First-principles data

scalar-relativistic MP2 predicts that a pair of neutral Na and Sr atoms in vacuum (collision: head-on, energy: CM frame, electronic state: lowest found) (remark: not checked against measurements) has a classical turning point at 1000 eV of 0.4776 Å and a classical turning point at 3000 eV of 0.3112 Å.
HISS + transition-state theory with r2SCAN prefactors predicts that V_O in a-In-Ga-Zn-O (In:Ga:Zn = 1:2:1) (171-atom model no. 3) (remark: a learned potential made the glass; not checked against measurements; the highest saddle's energy is only estimated; corrected for the glass's own relaxation) has an activation energy Ea for diffusion of the defect with charge +2 between 100 and 400 °C of 1.76 eV and a log10 of the diffusion pre-exponential factor D0 in cm²/s, charge state +2, 100 to 400 °C of -1.5.
r2SCAN+rVV10 predicts that the reaction H* + H* → H2(g) (recombinative desorption) at two bonded surface atoms (Ga-H and N-H) on otherwise clean Al0.5Ga0.5N(10-10) (1.27 nm² cell) (remark: one random arrangement of the alloy) has a net charge of the reacting Ga atom from Bader analysis of the transition state of 1.64 e and a net charge of the reacting N atom from Bader analysis of the transition state of -2.08 e.
ωB97X-D3(BJ) predicts that gaseous TaOBr⁻ (doublet, anion of: bromooxotantalum) has a r(Ta-O) of 1.730 Å, a r(Ta-Br) of 2.556 Å and a θ_Br-Ta-O of 128 deg.
harmonic transition-state theory on rev-vdW-DF2 gives the reaction BH3* → BH2* + H* on Mo(110) precovered with 8.9 Cl per nm² (1.12 nm² cell) (remark: this method missed its lab check on clean surfaces' barriers; any barrier to entering the layer is left out) a log10 of the reactive uptake coefficient at 300 °C, excluding site blocking by the layer of 0.0.
r2SCAN on r2SCAN+rVV10 geometries predicts that a free-standing HfO2 slab (parent phase: polar orthorhombic Pca21, orientation: (010), cation layers: 3) (bulk polarization along c, pristine surfaces) (remark: not checked against measurements; it may have no barrier to the lower form; only metastable) has a specific surface energy (mean of both faces) of 2.41 J/m2, an energy with respect to the bulk monoclinic (P21/c) phase of 1383.0 meV per cation and a magnitude of the vacuum potential step across the slab of 0.23 eV.
ωB97M-V//ωB97X-D3(BJ) predicts that loss of neutral HfCl3 on electron ionization of gaseous HfCl3(NC4H8) to leave a rearranged NC4H8⁺ cation and 2 free electrons (ligand: pyrrolidino) (remark: not checked against measurements) has a reaction threshold energy from thermochemistry at 0 K of 9.38 eV.
r2SCAN+rVV10 predicts that one N2 molecule in non-crystalline Al2SiO5 (transition state at the bottleneck of one cell, in a ring of 3 Al, 3 Si and 6 O atoms, centered 1.95 Å from the nearest atom of the unperturbed glass, shortest contact N–O 2.25 Å) (remark: a learned potential made the glass; bonds of the glass change; the top is approximate, as no saddle converged) has a molecular Bader charge of -0.15 e, an intramolecular bond length of 1.116 Å, a maximum displacement magnitude among the glass matrix atoms of 0.64 Å and a glass strain energy of 1.33 eV.